Calculated properties

tetragonal dimanganese antimonide; r2SCAN (remark: the magnetic order is undecided); magnetization M: 0.29 μB/atom; vs expt.: saturation moment per atom 0.627 μB (0 K, absolute saturation)
Hf5Te4 [I4/m, #87]; r2SCAN; magnetization M: 0.00 μB/atom